Computed values

Task: estimate the rev-vdW-DF2 result for ordered Mg2Al1.5Ga0.5Te2Se3 (Cm, monoclinic).
Answer: density 4.405 g/cm³, mean distance to the nearest neighbour 2.610 Å, lattice constant a 34.05 Å, lattice constant b 4.023 Å, lattice constant c 6.925 Å and β of the conventional cell 101.7 °

Q: What does r2SCAN meta-GGA give for InGa5Bi6 (C2/m)?
A: The density is 8.958 g/cm³, the mean distance to the nearest neighbour is 3.115 Å, the lattice constant a is 9.824 Å, the lattice constant b is 9.059 Å, the lattice constant c is 7.504 Å and the β of the conventional cell is 107.6 °.

Q: What does DFT (PBEsol) give for Ce4TeSe3Cl4 (I4mm, tetragonal)?
A: The density is 6.138 g/cm³, the mean distance to the nearest neighbour is 2.932 Å, the lattice constant a is 6.081 Å, the lattice constant c is 15.61 Å, the mean distance from Te to its 13 nearest neighbours is 3.451 Å and the mean distance from Se to its 13 nearest neighbours is 3.438 Å.

Task: estimate the r2SCAN meta-GGA result for Mg2InCuAl3Ge2 (Amm2).
Answer: density 4.679 g/cm³, mean distance to the nearest neighbour 2.620 Å, lattice constant a 4.045 Å, lattice constant b 11.94 Å, lattice constant c 6.662 Å and mean distance from Mg to its 11 nearest neighbours 2.997 Å

Q: What does r2SCAN meta-GGA give for the Sc-Cu-Au-Ga compound Sc2CuAuGa2 (Pmc21, orthorhombic)?
A: The density is 7.794 g/cm³, the mean distance to the nearest neighbour is 2.608 Å, the lattice constant a is 4.271 Å, the lattice constant b is 7.418 Å, the lattice constant c is 6.588 Å and the mean distance from Cu to its 10 nearest neighbours is 2.792 Å.

Task: estimate the HSE06 hybrid DFT result for K2TeIBr3 (Fmm2, orthorhombic).
Answer: density 3.419 g/cm³, mean distance to the nearest neighbour 2.985 Å, lattice constant a 8.847 Å, lattice constant b 11.71 Å, lattice constant c 10.73 Å and mean distance from I to its nearest neighbour 2.936 Å

Q: What does r2SCAN meta-GGA give for ordered Al0.8Ga0.2P0.4As0.6 (Cm, monoclinic)?
A: The density is 3.530 g/cm³, the mean distance to the nearest neighbour is 2.401 Å, the lattice constant a is 20.55 Å, the lattice constant b is 3.954 Å, the lattice constant c is 5.586 Å and the β of the conventional cell is 105.8 °.

Q: What does HSE06 hybrid DFT give for Y4SeS7 (P1)?
A: The density is 3.918 g/cm³, the mean distance to the nearest neighbour is 2.525 Å, the lattice constant a is 4.935 Å, the lattice constant b is 7.876 Å, the lattice constant c is 8.453 Å and the mean distance from S to its nearest neighbour is 2.356 Å.

Task: estimate the r2SCAN+D3(BJ) result for Ti3Se3S2Te (Cm).
Answer: density 4.807 g/cm³, mean distance to the nearest neighbour 2.484 Å, lattice constant a 6.103 Å, lattice constant b 10.57 Å, lattice constant c 6.131 Å and β of the conventional cell 91.06 °

Task: estimate the DFT (PBEsol) result for Na4La2TcReN8 (C2).
Answer: density 4.595 g/cm³, mean distance to the nearest neighbour 2.043 Å, lattice constant a 7.598 Å, lattice constant b 9.588 Å, lattice constant c 7.600 Å and β of the conventional cell 90.00 °

Task: estimate the r2SCAN meta-GGA result for Ta4TiNb4 (Fmmm).
Answer: density 11.77 g/cm³, mean distance to the nearest neighbour 2.837 Å, lattice constant a 4.650 Å, lattice constant b 9.886 Å, lattice constant c 14.03 Å and mean distance from Ta to its 8 nearest neighbours 2.860 Å

Q: What does r2SCAN meta-GGA give for HfZrTi2Pd2 (I4/mmm)?
A: The density is 8.986 g/cm³, the mean distance to the nearest neighbour is 2.814 Å, the lattice constant a is 4.504 Å, the lattice constant c is 21.07 Å, the mean distance from Zr to its 14 nearest neighbours is 3.078 Å and the mean distance from Hf to its 14 nearest neighbours is 3.079 Å.